Computed values

When a peroxy linkage formed by self-trapped holes (charge state +2) in an amorphous oxide of In and Ga in the atomic ratio 3:1 (on atoms within a few Å of an O site at the top of the valence band, originally bonded to In at 2.03 Å, In at 2.05 Å, In at 2.21 Å, Fermi level at the conduction band minimum, against the perfect film) is calculated with DD-PBE0 (remark: a learned potential made the glass; not checked against measurements, and a related check on crystals missed; one site in one model), the energy required to form the defect in charge state +2 is 3.01 eV. When an O atom (bonded to 2 In and 1 Zn; 3.60 Å from the defect) at an O vacancy (charge +2; the missing O was bonded to 3 In and 1 Ga; nearest metals Ga at 2.2 Å, In at 2.2 Å, In at 2.3 Å, In at 2.6 Å and Ga at 3.4 Å) in am-InGaZnO4 is calculated with r²SCAN (remark: not checked against measurements; a learned potential made the glass; without the cell's charged background, about 0.2 eV higher per unit of positive charge; with the core hole its sign may differ), the O 1s XPS binding energy shift (initial-state approximation) referenced to the mean of all O sites in the defect-free film is -0.42 eV and the O 1s BE shift (initial state only, same atom, defective minus pristine) is -0.01 eV. We ran optB88-vdW//r2SCAN+rVV10 on the reaction SiH3Cl → SiH3* + Cl* on clean (100) surface of Si0.5Ge0.5 with p(2×2) ordering of buckled dimers (1.22 nm² cell) (remark: not checked against measurements; one random arrangement of the alloy) and found that its reaction energy with the products still adsorbed, referenced to the separated reactants is -1.48 eV. We ran HSE06 on an O atom (bonded to 1 Si at 1.59 Å and 1 Zr at 2.07 Å with an angle of 127°; 0.5 Å into the amorphous ZrO2 from the interface) in a stack of amorphous SiO2 with an amorphous ZrO2 overlayer (remark: one small model of the interface) and found that its ground-state O partial charge from intrinsic atomic orbitals is -0.91 e. We ran DD-r2SCAN on As on O's site in β-Ga2O3 (C2/m) (on the O site with 4 Ga neighbours at a mean 2.01 Å, net spin 0 μB at charge +3 and 1 μB at charge +2, in a metastable form at charge +2) (remark: it has rearranged away from the named sites; one charge is never the lowest (negative U)) and found that its E(3+/2+) - E_VBM is 4.16 eV and its E_CBM - E(3+/2+) is 1.39 eV. We ran B3LYP-D4/C-PCM on TS2 for NH3-assisted Si–N hydrolysis of Si(OH)3-N(SiH3)2 (Si3N4 cluster model) in water (3 further explicit waters, etchant at 1 mol/L, associative path; at this point: Si-N breaks and H transfer) and found that its Si–N distance to the leaving group is 1.973 Å and its magnitude of the imaginary frequency ν‡ is 1165 1/cm. We ran ωB97X-D3(BJ) on gaseous TaHCl2⁻ (quartet, anion of: dichlorohydridotantalum) (remark: a ground state's spin is unsure) and found that its d(Ta–H) is 1.830 Å, its distance from the tantalum centre to a ligand chlorine atom is 2.400 Å, its bond angle ∠(Cl–Ta–Cl) is 123 degrees, its smallest Cl–Ta–H bond angle is 116 degrees and its largest angle subtended at Ta by Cl and H is 117 degrees. When an isolated pair of neutral Zr and Pt atoms (lowest electronic state found, relative to the separate atoms) is calculated with scalar-relativistic PBE0 (remark: not checked against measurements), the interaction energy at a separation of 0.35 Å is 10486.3 eV, the interaction energy at a separation of 0.4 Å is 7211.1 eV, the interaction energy at a separation of 0.45 Å is 5045.7 eV, the interaction energy at a separation of 0.5 Å is 3572.2 eV, the interaction energy at a separation of 0.6 Å is 1921.8 eV and the interaction energy at a separation of 0.7 Å is 1111.7 eV. We ran HSE06 on the zirconium tin sulfide Zr5Sn3S (P63/mcm, hexagonal) (r2SCAN structure) and found that its Fermi velocity averaged over the Fermi surface is 4.46 ×10⁵ m/s. When HfCp2Me2 adsorbed on β-Si3N4(0001) with 6.0 NH2 and 6.0 NH per nm² (coverage 0.67 per nm², intact) is calculated with HSE06-D3//r2SCAN+rVV10 (remark: not checked against measurements), the energy of adsorption, negative when adsorption is favorable is -0.77 eV. We ran HSE06 on a substitutional Tc impurity at the Hf site in m-hafnium oxide (net spin 0 μB at charge -3 and 1 μB at charge -4, in a metastable form at charge -3) (remark: one charge is never the lowest (negative U); a lower electronic state was found) and found that its E(3-/4-) - E_VBM is 3.96 eV and its E_CBM - E(3-/4-) is 1.76 eV. When an isolated neutral K–Sb atom pair (lowest electronic state found, head-on collision, by centre-of-mass energy) is calculated with scalar-relativistic Hartree-Fock (remark: not checked against measurements), the distance of closest approach r0 at E = 1000 eV is 0.603 Å and the distance of closest approach r0 at E = 3000 eV is 0.4078 Å. We ran r2SCAN+rVV10 + harmonic transition-state theory on rescaled rev-vdW-DF2 geometries and vibrations on inward hopping of H atoms at the stepped (321) facet of Mo (the most weakly bound atom of an adsorbed layer of 14.4 H atoms/nm² (8 per cell), with the others left on the surface, from its most stable site on the surface to that up to 2.15 Å deep, no tunneling) (remark: not checked against measurements) and found that its decadic logarithm of the 200 °C rate coefficient in s⁻¹ is 2.8, its decadic logarithm of the 300 °C rate coefficient in s⁻¹ is 4.6 and its decadic logarithm of the 400 °C rate coefficient in s⁻¹ is 5.9. We ran optB88-vdW//rev-vdW-DF2 on the reaction Ru(dmbd)(CO)3* + O* → Ru(CH3C(CH)C(CH2)CH3)(CO)3* + OH* on Ru(0001) precovered with 5.0 O per nm² (1.59 nm² cell, dmbd: 2,3-dimethylbutadiene) (remark: the same calculation in rev-vdW-DF2 missed its lab check on clean surfaces' barriers; the clean surface's cell may differ in width) and found that its transition-state energy relative to that on the clean surface, both referenced to the gas phase is 0.87 eV. We ran r2SCAN-D4//ωB97X-D3(BJ) on the gas-phase dissociative electron attachment e⁻ + SnMe2(OMe) → SnMe(OMe)⁻ + CH3 (remark: not checked against measurements) and found that its thermochemical onset at 0 K is 0.41 eV. We ran ωB97M-V/SMD//B3LYP-D4 with no outer waters on the aqueous conversion of [Ru(C4H4O6)(H2O)3] (octahedral, singlet, ligand bound by 1 alcohol OH and 2 carboxyl O, protonated at alcohol O and coordinated alcohol O) to [Ru(C4H4O6)(H2O)5] (octahedral, singlet, ligand bound by 1 carboxyl O, protonated at alcohol O ×2) (balanced by liquid water; ligand, in any protonation state: L-tartrate) (remark: not checked against measurements) and found that its ΔG° at 25 °C is 6.9 kJ/mol. We ran r2SCAN+rVV10 on ferroelectric orthorhombic (Pca2_1) Hf0.5Zr0.5O2(001) sandwiched between short-circuited Ir(001) electrodes (8 cation planes thick, ordered alloy, fcc Ir strained to fit the film, abrupt single-domain model, polarization counted from cubic fluorite, at the interface that the polarization points toward) (remark: not checked against measurements; the electrode is strained by up to 7.4%; an electrode reconstructed) and found that its areal density of contacts between oxygen in the film and iridium in the electrode is 7.6 per nm², its shortest distance from a film oxygen atom to an electrode iridium atom is 2.06 Å, its mean contact distance between the film's oxygen and the electrode's iridium atoms is 2.07 Å, its areal density of contacts between zirconium in the film and iridium in the electrode is 15.1 per nm², its shortest distance from a film zirconium atom to an electrode iridium atom is 2.86 Å and its mean contact distance between the film's zirconium and the electrode's iridium atoms is 3.02 Å. We ran PBEsol ΔSCF on r2SCAN+rVV10 geometries on a C atom (in C13H17HfO4; bonded to H, O and 2 C) of the adsorbed product of the step O-Hf(MeCp)2(OMe)* + O3 → O-Hf(MeCp)(OMe)(MeCpO3)* (earlier: Hf(MeCp)2Me(OMe) binds at O-H and loses Me as CH4) on α-cristobalite SiO2(101) surface with 4.9 single silanol groups per nm² (coverage 0.61 per nm²) (remark: not checked against measurements; the product may have lower forms) and found that its core-level C 1s binding-energy shift (relative to C bonded to H, 2 C and Hf in gaseous Hf(MeCp)2Me(OMe), 1.42, 1.42 and 2.50 Å from its heavy neighbours) is 1.95 eV. We ran ωB97M-V/SMD//B3LYP-D4 on aqueous-phase scission of the silicon–oxygen bond in Si(OH)F2-OSiH3 (a molecular model for SiO2) by the HF2⁻ ion (2 further explicit waters, etchant at 1 mol/L, associative path) (remark: this method missed its lab check) and found that its reactant-complex free energy at 25 °C, referenced to the free reactants is 10.7 kJ/mol, its free energy of the Si–F bond-forming transition state TS1 relative to the isolated reactants at 25 °C is 15.9 kJ/mol, its free-energy difference at 25 °C (first intermediate, an adduct, minus separated reactants) is -7.5 kJ/mol, its Gibbs free energy of TS2 (Si–F bond formation and 3 H transfers) relative to the separated reactants at 25 °C is 27.0 kJ/mol, its Gibbs energy ΔG of the 2nd intermediate (addition complex) relative to the infinitely separated reactants at 25 °C is -26.6 kJ/mol and its ΔG(TS3, 3 H transfers) vs. separated reactants at 25 °C is 12.8 kJ/mol. We ran r2SCAN+rVV10 on the Fe-for-Li substitution at a (11-20)-plane 180° domain wall in the R3c phase of LiNbO3 (the Y wall, charge +2, defect at (0.25, 0.25, 0.25) of the non-polar parent's rhombohedral cell, one defect per 82 Å² of wall) and found that its shortest bond length of Fe at its most favourable position at the domain wall is 1.94 Å, its Fe Bader charge at the energetically favoured wall site is 1.87 e, its magnetic moment of Fe (at its best place at the wall) is 4.07 μB, its shortest bond length of Fe in the energetically favored domain is 1.96 Å, its Bader charge on Fe in the energetically favored domain is 1.87 e and its magnetic moment of Fe (in its preferred domain) is 4.07 μB. We ran DD-r2SCAN on a substitutional Ag impurity at the Al site in α-alumina (R-3c, rhombohedral) (in its lowest form at each charge) (remark: not checked against measurements) and found that its relaxation volume in charge state -1 with the Fermi level at the valence band maximum is 11.5 Å^3 and its relaxation volume for q = -1, EF at the CBM is 3.5 Å^3. We ran optB88-vdW//rev-vdW-DF2 on the reaction hfac* + O* → CF3C(O)CC(CF3)O* + OH* on Ir(211) (hfac: hexafluoroacetylacetonate) (remark: the same calculation in rev-vdW-DF2 missed its lab check; a much lower path may exist) and found that its barrier height from the separately adsorbed reactants is 1.72 eV. We ran r2SCAN+rVV10 on a free-standing (101) film of 8 cation layers cut from non-polar orthorhombic (Pbcn) ZrO2 (indexed on a 5.0 × 5.6 × 5.2 Å cell, with 3 H2O taken up on each face per 41 Å² cell) (remark: not checked against measurements; the Pbcn crystal isn't quite a minimum) and found that its tensile surface stress along the 5.62 Å in-plane lattice vector (compression negative) is 5.31 N/m, its surface stress component perpendicular to the 5.62 Å axis (positive in tension) is -0.92 N/m and its magnitude of the surface shear stress along the 5.62 Å cell edge is 3.06 N/m. We ran r2SCAN+rVV10 on polar orthorhombic (Pca21) Hf0.5Zr0.5O2 with Gd on 3.12% of the cation sites, Sc on 3.12% of the cation sites and compensating vacancies on 1.56% of the O sites (stress-free, one quasi-random Hf15Zr15GdScO63 cell, uniform polarization reversal with oxygen crossing the cation planes, through Pbcm) (remark: 4f levels left out) and found that its transition-state volume per cation is 32.94 Å^3 and its theoretical band-gap energy (at the transition state) is 3.70 eV.